Task: estimate the r2SCAN+rVV10 result for Ca3Zr2O7 (Ruddlesden-Popper) ((001) film at +2% biaxial strain, space group Cmc21, the ideal Ruddlesden-Popper cell's axes a ≤ b) (remark: not checked against measurements).
Answer: unit-cell dimension a 4.111 angstrom, unit-cell dimension b 4.111 angstrom, c-axis lattice constant 19.450 angstrom, volume per formula unit 164.39 Å³ and average cation–anion–cation bond angle between linked octahedra 147.3 °

Task: estimate the PBEsol result for magnesium-doped wurtzite ZnO (25% of cation sites) with dopants filling consecutive basal planes in turn (Zn36Mg12O48 supercell, cell shape and volume relaxed to zero stress) (remark: not checked against measurements).
Answer: a-axis length 3.245 angstrom and c-axis lattice parameter 5.173 angstrom

Q: What does PBEsol give for Be-doped rocksalt Zn0.67Mg0.33O with 16.7% of the cation sites substituted (stress-free, Zn24Mg16Be8O48 SQS supercell, one configuration) (remark: not checked against measurements)?
A: The a-axis length is 4.220 angstrom.

Task: estimate the r2SCAN+rVV10 result for Be-doped wurtzite ZnO with Be on 4.17% of cation sites (stress-free, Zn46Be2O48 SQS supercell, one configuration) (remark: not checked against measurements).
Answer: a-axis length 3.201 angstrom and c-axis lattice parameter 5.162 angstrom

Q: What does RPBE give for D022 Al3Hf [I4/mmm] (TiAl3 prototype, Pearson symbol tI8)?
A: The unit cell dimension a is 3.9738 angstrom and the c-axis lattice parameter is 8.9656 angstrom.
Measurements on Al3Hf (I4/mmm) find a = 3.893, c = 8.925 Å (D022).

Task: estimate the LDA result for Ga-doped polar orthorhombic Hf0.5Zr0.5O2 (Pca2₁) with Ga on 12.5% of cation sites and charge-compensating vacancies on 3.12% of O sites ((111) growth plane, 0% biaxial strain, disorder represented by a single quasi-random Hf14Zr14Ga4O62 supercell) (remark: not checked against measurements).
Answer: a-axis length 5.186 angstrom, cell length b 4.962 angstrom and c-axis lattice parameter 5.035 angstrom

Task: estimate the LDA result for Lu-doped layered hexagonal AlN (16.7% of cation sites, layers held flat) (Al40Lu8N48 SQS supercell, one configuration, coherent with wurtzite (0001) at +2% biaxial strain) (remark: not checked against measurements).
Answer: a-axis length 3.252 angstrom and c-axis lattice parameter 4.398 angstrom

Task: estimate the LDA result for anatase TiO2 with 4 Al for Ti and 2 O vacancies in 16 formula units (lowest arrangement found, stress-free, space group P-1, the ideal anatase cell's axes a ≤ b) (remark: not checked against measurements; a lower form of the anatase cell exists).
Answer: unit-cell dimension a 3.507 angstrom, unit-cell dimension b 3.772 angstrom, c-axis lattice constant 9.907 angstrom, volume per formula unit 32.47 Å³ and max. cell-angle deviation from 90° 7.6 °